A top Al atom (originally bonded to 3 O and 3 F) carrying 2 NH2 (the surface has 2 F fewer) on fluorine-passivated α-Al2O3(0001) with 15.3 fluorine atoms per nm² (lateral cell area of 1.37 nm²) was studied in r2SCAN+rVV10 (remark: a state may be metastable), where its Al Bader charge equals 2.58 e, its total Bader charge of the ligands equals -1.60 e, its outward relaxation of the Al atom equals 0.10 angstrom, its shortest bond length between the Al atom and the surface equals 1.79 angstrom and its number of unbroken bonds between the Al atom and the surface equals 4.